compound & space group & case & method & energy of formation [eV] \\
\hline
KLi$_{2}$P & No. 59 & neutral missing K atom, K-rich regime & r2SCAN & 1.67 \\
MnHf29N40 & C2/m & neutral N vacancy, N-rich & r2SCAN & 1.43 \\
CsTlI4 & P21/c & neutral Tl-site vacancy, Tl-rich & r2SCAN+rVV10 & 2.47 \\
KSr$_{15}$Ir$_{8}$Ta$_{8}$O$_{48}$ & No. 1 & neutral missing O atom, O-rich regime & r2SCAN & 4.38 \\
Cd2Zn2PSeSBr & P21 & neutral Cd vacancy, Cd-rich & r2SCAN & 1.34 \\
Li$_{3}$SiS & No. 166 & neutral missing S atom, S-rich regime & r2SCAN & 5.12 \\
RbCdAs & No. 194 & neutral missing Cd atom, Cd-rich regime & r2SCAN & 2.05 \\
Cs2AgTaTe4 & Fddd & neutral Ag vacancy, Ag-rich & r2SCAN+rVV10 & 1.32 \\
NiMnO$_{2}$ & No. 166 & neutral missing Ni atom, Ni-rich regime & r2SCAN+U & 1.68 \\
monoclinic Ba$_{2}$TiO$_{4}$ & - & neutral missing O atom, O-rich regime & r2SCAN+U & 6.37 \\
Mn$_{3}$Ni$_{3}$Al$_{2}$ & No. 160 & neutral missing Mn atom, Mn-rich regime & r2SCAN & 0.16 \\
Cd$_{7}$I$_{12}$ & No. 10 & neutral missing Cd atom, Cd-rich regime & r2SCAN+rVV10 & 0.78 \\
W$_{2}$NiRu & No. 139 & neutral missing Ni atom, Ni-rich regime & r2SCAN & 3.25 \\
Ba$_{4}$CaGe$_{2}$Bi & No. 140 & neutral missing Ca atom, Ca-rich regime & r2SCAN & 0.23 \\
Ru$_{2}$AlB$_{2}$ & No. 65 & neutral missing Al atom, Al-rich regime & r2SCAN & 1.40 \\
Zn2As2O7 & Fdd2 & neutral O vacancy, O-rich & r2SCAN & 2.08 \\
Hf2TiNb4C5 & P-3m1 & neutral C vacancy, C-rich & r2SCAN & 1.70 \\
Au$_{4}$Ga$_{3}$Sn$_{3}$ & No. 156 & neutral missing Sn atom, Sn-rich regime & r2SCAN & 0.50 \\
Y7Co6Al5 & Pmc21 & neutral Y vacancy, Y-rich & r2SCAN & 0.11 \\
Ba2SrAs4 & Fdd2 & neutral Ba vacancy, Ba-rich & r2SCAN+rVV10 & 4.85 \\
Sr2PaN3 & C2/m & neutral N vacancy, N-rich & r2SCAN+rVV10 & 3.75 \\
BiScS$_{3}$ & No. 70 & neutral missing Bi atom, Bi-rich regime & r2SCAN+rVV10 & 3.30 \\
Sr$_{2}$FeTiO$_{6}$ & No. 166 & neutral missing O atom, O-rich regime & r2SCAN+U & 0.66 \\
ZnS & No. 160 & neutral missing Zn atom, Zn-rich regime & r2SCAN & 4.67 \\
CaInN & P63mc & neutral N vacancy, N-rich & r2SCAN+rVV10 & 2.80 \\
LiMnPt$_{2}$ & No. 139 & neutral missing Mn atom, Mn-rich regime & r2SCAN & 2.58 \\
Y12Si24N43 & Cmm2 & neutral N vacancy, N-rich & r2SCAN & 3.42 \\
Na2BaHgTe2 & P-3m1 & neutral Te vacancy, Te-rich & r2SCAN+rVV10 & 3.79 \\
Zr5AgIn2 & Cmmm & neutral Zr vacancy, Zr-rich & r2SCAN & 1.65 \\
ZnSnP$_{2}$ & No. 26 & neutral missing Zn atom, Zn-rich regime & r2SCAN & 3.20 \\
Gd4VO4Se4 & C2/m & neutral V vacancy, V-rich & r2SCAN & 6.32 \\
K$_{24}$Ir$_{8}$O$_{33}$ & No. 42 & neutral missing O atom, O-rich regime & r2SCAN & 0.46 \\